First-principles data

| crystal | symmetry | system | theory | remark | work function Φ [eV] |
|---|---|---|---|---|---|
| PdAg5Sn2 (11-20) | P3m1 | slab thickness = 4.6 Å | DFT-r2SCAN | - | 4.39 |
| TaPtSe5 | Cmcm | 2D sheet, number of layers: 1 | DFT-r2SCAN | doubtful | 5.61 |
| BaMnFeAs2 (100) | I-4m2 | slab thickness = 3.9 Å | DFT-r2SCAN | - | 3.94 |
| HfTaSi (001) | I4/mmm | slab thickness = 21.7 Å | vdW-DF-cx | - | 3.42 |
| PtNi4Cu4 | I4/mmm | (100) surface, 3.8 Å film | PBEsol+SOC | - | 4.48 |
| MnAuO3 (100) | P21/m | slab thickness = 17.8 Å | GAM | not the ground state | 5.62 |
| CrCu8 (100) | I4/mmm | slab thickness = 7.6 Å | DFT-r2SCAN | - | 4.47 |
| W2Ga2Al7 (010) | C2/m | slab thickness = 12.2 Å | DFT-HSE06 | - | 3.96 |
| CoPd3 (100) | I4/mmm | slab thickness = 3.8 Å | DFT-HSE06 | - | 4.53 |
| MgZrZn2 (110) | P4/mmm | slab thickness = 6.5 Å | DFT-PBEsol | - | 3.83 |
| AgInTiS3 (010) | Cmcm | slab thickness = 22.7 Å | DFT (LDA) | - | 4.66 |
| YAu2In (10-10) | P63/mmc | slab thickness = 12.2 Å | DFT (LDA) | - | 3.75 |
| RhPd5 (100) | Cmmm | slab thickness = 7.7 Å | r2SCAN+D3(BJ)-ATM | - | 5.10 |
| Y3ZnGa2 (10-10) | P-3m1 | slab thickness = 12.9 Å | DFT (LDA) | - | 3.51 |
| Nb2TiMoC4 (100) | I-4m2 | slab thickness = 11.0 Å | r2SCAN+D3(BJ)-ATM | - | 3.74 |
| BaLaSi2 | Cmcm | (100) surface, 9.1 Å film | DFT-HSE06 | - | 2.93 |
| HfAlC2 | P4/mmm | (110) surface, 6.8 Å film | optB88-vdW | - | 4.55 |
| MoNi3 (10-10) | P63/mmc | slab thickness = 13.0 Å | DFT-r2SCAN | - | 4.63 |
| HfZrTaSe6 | R3 | 2D sheet, number of layers: 1 | rev-vdW-DF2 | - | 5.18 |
| PbSn5Te6 | C2/m | (010) surface, 6.7 Å film | HSEsol | doubtful | 4.65 |
| KPtF6 | - | (11-20)-oriented film, thickness ≈ 7 Å, N substituted for the outermost F | DFT-r2SCAN | - | 7.04 |
| La2PTe (11-20) | R3m | slab thickness = 12.7 Å | BEEF-vdW | - | 3.19 |
| Ni6Cu5Al (001) | Immm | slab thickness = 10.7 Å | DFT-PBEsol | - | 4.92 |
| AsP | - | substitutional Si on the As site in a sheet, 1 out of 24 | r2SCAN+D3(BJ) | - | 5.13 |
| Cu5Sb | - | (010)-oriented film, ca. 8 Å thick | DFT (LDA) | - | 4.73 |
| Fe3Co2Ni (11-20) | P3m1 | slab thickness = 6.1 Å | DFT-HSE06 | not the ground state | 3.85 |
| Hf6CN5 (100) | C2/m | slab thickness = 6.8 Å | DFT-PBEsol | - | 2.27 |
| Hf4TaN4 (001) | I4/m | slab thickness = 4.5 Å | WC | - | 2.41 |
| NiAu2CuSn2 (100) | Immm | slab thickness = 7.9 Å | r2SCAN+rVV10 | - | 4.69 |
| PdAl3 (100) | Pnma | slab thickness = 13.4 Å | BEEF-vdW | - | 4.27 |
| L12 Pt3Ag (311) | Pm-3m | slab thickness = 7.1 Å | DFT (LDA) | - | 5.62 |
| BaPdAg2Ga4 (10-10) | R-3m | slab thickness = 3.8 Å | DFT (LDA) | - | 3.82 |